DFT results

r2SCAN meta-GGA predicts that an O atom (bonded to 2 In and 1 Ga; 2.72 Å from the defect) at interstitial H (charge -1; as a hydroxyl; nearest metals Ga at 2.5 Å, Ga at 2.5 Å, Ga at 2.8 Å, Ga at 2.9 Å and In at 3.0 Å) in InGaZnO<sub>4</sub> with an amorphous structure (remark: not checked against measurements; a learned potential made the glass; metals trap two of the electrons, and in HSE06 such forms are almost never as stable as charge +1; includes a lasting rearrangement of the glass; without the cell's charged background, about 0.2 eV higher per unit of positive charge; with the core hole its sign may differ) has an initial-state O 1s binding-energy shift (relative to its element's mean in the defect-free film) of -0.16 eV and an initial-state O 1s binding-energy shift (relative to the same atom without the defect) of -0.14 eV.